In4BiTe3 (space group I4/mmm) by r²SCAN+SOC -> electronic density of states near the Fermi level (within about 0.4 eV) 0.361 states/eV per atom
ScRhPtSn (space group I-4m2), iron incorporated on the rhodium sublattice, sublattice concentration 1/8 by HISS -> electronic density of states near the Fermi level (within about 0.4 eV) 0.215 states/eV per atom